DFT results

tetragonal YFeC (P4_2/mmc), (101) facet | r2SCAN meta-GGA | surface energy 1.7 J/m²
monoclinic TlCuCd3Zn7Co2S13 (Cm) | r2SCAN meta-GGA | volume 21 Å³ per atom
rhombohedral Sc7N (R-3m) | r2SCAN meta-GGA | formation energy -0.5 eV per atom
orthorhombic SrHo2O4 (Pnma) | HSE06 hybrid DFT (remark: 4f levels left out) | computed band gap 5.3 eV